First-principles data

At the HSE06 level, a Pt_Rh center in NbRh3 (space group Pm-3m) (8.33% Pt-doped) shows a density of states within about 0.4 eV of the Fermi level of 0.406 states/eV per atom.